| formula | space group | system | method | theoretical energy band gap [eV] |
|---|---|---|---|---|
| C4H6N2Se2Ge | Pmmn, No. 59 | - | HSE06+D3 | 4.28 |
| ordered Ge0.2Si0.8C | Cm, No. 8 | in the unit cell of SnSi4C5 | HSE06@PBE | 2.30 |
| VW2Si6 | Immm, No. 71 | under 4 GPa | r²SCAN | 0.00 |
| Ti5Mo4 | P-3m1 | -2.4% biaxial strain in the (10-10) plane | GGA-PBEsol | 0.00 |
| CuGa2PS2 | I-4m2, No. 119 | - | r²SCANh | 1.47 |
| TiTaMoCo | Imm2 | - | r²SCAN+rVV10 | 0.00 |
| Ag2CdSnSTe3 | P1 | - | evGW0@r²SCAN | 0.65 |
| Al3Sc2In2N7 | I4/mmm | -1.5% biaxial strain in the (001) plane | GGA-PBEsol | 0.31 |